Simulation summary

compound	system	functional	remark	BE(Ir 4f7/2) relative to the Fermi edge with single-line experimental calibration [eV]	iridium 4f7/2 core-electron binding energy shift (ΔCEBE) from the same level in the substrate [eV]	initial-state contribution to the Ir 4f7/2 core-level shift relative to the substrate peak [eV]	final-state contribution to the Ir 4f7/2 core-level shift relative to the substrate peak [eV]
Ir(111) surface with a 1/4 ML (2×2) oxygen overlayer in fcc hollow sites	surface Ir atom (bonded to O and 9 Ir, and to Si of the adsorbate; 1.2 Å below the adsorbate-free surface's top heavy atom) beside intact adsorbed SiBr4, at a coverage of 0.98/nm²	r2SCAN ΔSCF on r2SCAN+rVV10 geometries	its lab check passed, but had no case like this; at best metastable, as a reacted form is lower	60.61	-0.20	-0.35	0.15